Calculated properties

| Compound | Symmetry | System | Theory | Volume [Å³ per atom] |
|---|---|---|---|---|
| NiHfSi | No. 216 | at 4 gigapascals | r2SCAN meta-GGA | 15.6 |